formula	case	theory	result
zinc-blende-type GaN alloyed with Sr and Hf at cation fractions of 4.17% and 4.17%, respectively	stress-free, one quasi-random Ga44Sr2Hf2N48 cell	r²SCAN+rVV10	effective number of nearest neighbors of Ga 4.0; mean interatomic distance from Ga to its bonded neighbors 1.952 Å; effective number of nearest neighbors of Hf 4.0; mean interatomic distance from Hf to its bonded neighbors 2.041 Å; effective number of nearest neighbors of Sr 4.0; mean interatomic distance from Sr to its bonded neighbors 2.341 Å
planar-constrained hexagonal h-GaN with 16.7% of the cations replaced by Ca and 16.7% by Si	clamped to the wurtzite phase's (0001) plane at 0% biaxial strain, one quasi-random Ga32Ca8Si8N48 cell	r²SCAN+rVV10	effective number of nearest neighbors of Ga 3.3; mean interatomic distance from Ga to its bonded neighbors 1.885 Å; effective number of nearest neighbors of Ca 4.3; mean interatomic distance from Ca to its bonded neighbors 2.241 Å; effective number of nearest neighbors of Si 3.7; mean interatomic distance from Si to its bonded neighbors 1.749 Å